r2SCAN + spin-orbit coupling + Boltzmann transport with a constant mean free path gives Bi<sub>2</sub>Pd<sub>3</sub>Se<sub>2</sub> (space group C2/m) (r2SCAN structure, axes c < b < a) (remark: not checked against measurements) a transverse Lorentz-force magnetoresistance Δρ/ρ (mean over three axes, B × MFP = 100 T nm) of 1.2 %, a transverse Lorentz-force magnetoresistance Δρ/ρ (mean over three axes, B × MFP = 1000 T nm) of 47 %, an orbital Δρ/ρ (B ∥ I, three-axis average, Bℓ = 100 T nm) of 0.55 % and an orbital Δρ/ρ (B ∥ I, three-axis average, Bℓ = 1000 T nm) of 12 %. r2SCAN-D4//ωB97X-D3(BJ) (ωB97X-V for some structures) predicts that the gas-phase silylation WCl5 + SiHCl3 → W(SiCl3)Cl4 + HCl (remark: not checked against measurements; strong spin-orbit coupling is left out) has an enthalpic barrier at 298 K from infinitely separated reactants along the doublet reaction path of 113.7 kJ mol⁻¹. PBEsol ΔSCF on r2SCAN+rVV10 geometries gives a C atom (in C4H4S; bonded to H and 2 C, and to Ru of the surface) of reacted thiophene (rearranged) on bare, unpassivated (110) RuAl (coverage 1.00 per nm²) (remark: not checked against measurements; other products may be lower) a core-level C 1s binding-energy shift (relative to C bonded to H and 2 C in gaseous thiophene, after adding the adsorbate-free surface's work function) of -1.25 eV. rev-vdW-DF2 predicts that WOCl3 (space group P42/mnm) (remark: not checked against measurements; has imaginary modes) has a formation energy per atom (from solid W and O₂ gas and Cl₂ gas) of -1.41 eV atom⁻¹. DFT (r2SCAN) gives P42/nmc-phase HfO<sub>2</sub> with 6.25% La and 6.25% Al cation substitution, compensated by vacancies on 3.12% of the O sites (stress-free, one quasi-random Hf28La2Al2O62 cell) (remark: not checked against measurements; the tetragonal cell is distorted, and is tetragonal only on average) a mean high-frequency relative permittivity of 4.61. HSE06 on r2SCAN geometries predicts that an In atom (neighbours O at 2.06, 2.07, 2.13, 2.16 and 2.24 Å; nearest metal Zn at 2.87 Å; 7.41 Å from the defect) at an O vacancy holding one H (charge 0; as H on metal; the missing O was bonded to 2 In and 2 Zn; nearest metals Zn at 1.7 Å, Zn at 1.7 Å, In at 2.7 Å, Ga at 3.0 Å and In at 3.2 Å) in amorphous InGaZnO<sub>4</sub> cooled from the melt at 270 K/ps (remark: not checked against measurements; a learned potential made the glass; the structure isn't a minimum in HSE06; it may ionize in a larger cell; this method's Ga and In couplings were 30 to 70% too small in two measured radicals; the isotropic part lacks core polarization; this form is never the stable one in HSE06) has a ¹¹⁵In isotropic hyperfine coupling constant of 89.0 MHz, a smallest-magnitude eigenvalue of the In-115 hyperfine matrix of 86.0 MHz, a middle eigenvalue of the In-115 hyperfine matrix (ordered by magnitude) of 86.0 MHz and a largest-magnitude eigenvalue of the In-115 hyperfine matrix of 97.0 MHz. DFT (r2SCAN) gives an O atom (bonded to 3 In and 1 Zn; 2.69 Å from the defect) at an O vacancy holding one H (charge -1; as H on metal; the missing O was bonded to 1 In and 2 Zn; nearest metals Zn at 1.8 Å, Zn at 2.0 Å, In at 2.2 Å, In at 3.2 Å and Zn at 3.3 Å) in amorphous In-Zn oxide (In:Zn = 1:2) (remark: not checked against measurements; a learned potential made the glass; it may ionize in a larger cell; metals trap two of the electrons, and in HSE06 such forms are almost never as stable as charge +1; without the cell's charged background, about 0.2 eV higher per unit of positive charge; with the core hole its sign may differ) an initial-state O 1s binding energy relative to the average for oxygen in the defect-free film of 0.32 eV and an O 1s BE shift (initial state only, same atom, defective minus pristine) of 0.20 eV. DFT (PBEsol) predicts that half-Heusler CuMgSb (r2SCAN structure) has a Sharvin conductance per unit area through the (001) plane of 0.184 ×10¹⁵ S/m², a Sharvin conductance per unit area through the (110) plane of 0.190 ×10¹⁵ S/m² and a Sharvin conductance per unit area through the (111) plane of 0.194 ×10¹⁵ S/m². ωB97M-V//r2SCAN+rVV10 gives the reaction NH3(g) + H* → NH2* + H2(g) (exchange with a surface group; the molecule's H atom bonds to the surface group's H atom, and the rest of the molecule stays on the surface) at a surface Al atom on otherwise clean AlN(10-10) (1.23 nm² cell) (remark: not checked against measurements) an adsorption energy before reaction (negative if bound) of -2.05 eV, a reaction energy after desorption of the gaseous product, relative to the separated reactants of -0.77 eV, an energy of the adsorbed products relative to the separated reactants, before desorption of -1.05 eV and an E<sub>des</sub> of the gaseous product of 0.28 eV. PBE0-D3(BJ)//ωB97X-D3(BJ) predicts that the gas-phase addition Ta((CH3)3CN)(N(CH3)2)3 + SiH4 → TaH(SiH3NC(CH3)3)(N(CH3)2)3 (remark: not checked against measurements) has a ΔH‡ (298 K, singlet path, vs. separated reactants) of 33.6 kJ mol⁻¹. harmonic transition-state theory on rev-vdW-DF2 gives the reaction C2H6* → 2 CH3* on Al-terminated θ-CuAl2(001) (remark: this method missed its lab check on barriers) a log10 of the forward rate constant in s⁻¹ at 200 °C of -16.2, a log10 of the forward rate constant in s⁻¹ at 300 °C of -11.2, a log10 of the forward rate constant in s⁻¹ at 400 °C of -7.8, a log₁₀(k_−1/s⁻¹), reverse step, per site with θ = 1 for each reacting adsorbate, T = 300 °C of -13.1 and a log10 of the reaction probability per incident gas molecule at 300 °C of -23.2. HSE06 + Boltzmann transport with a constant relaxation time gives B<sub>2</sub>Li<sub>2</sub>Rh<sub>3</sub> (space group Pbam) (r2SCAN structure, axes c < a < b) (remark: the same calculation in r2SCAN missed its lab check on Hall coefficients for a constant mean free path; the mean Hall coefficient's sign depends on the scattering that is assumed) an initial slope dρ_H/dB of the ordinary Hall resistivity for B ∥ a at 295 K (negative if electron-like) of 6.74 ×10⁻¹⁰ m³/C, an ordinary Hall effect (OHE) coefficient in a weak b-axis magnetic field at 295 K (negative for electrons) of 4.83 ×10⁻¹⁰ m³/C, a 295 K low-field ordinary Hall coefficient (B along c, electrons negative, holes positive) of -11.4 ×10⁻¹⁰ m³/C and a directional mean of the ordinary Hall coefficient for ω<sub>cτ</sub> ≪ 1 at 295 K (R<sub>H</sub> < 0 for electrons) of 0.058 ×10⁻¹⁰ m³/C.